Simulation summary

r2SCAN, for the best-conducting or the mean polarisation run on cubic Mo₃Tc [Fm3̄m], wavelength: 633, thickness: 10 finished: lowest plasmon resonance energy (max-conductivity or avg. polarization) = 11.19 eV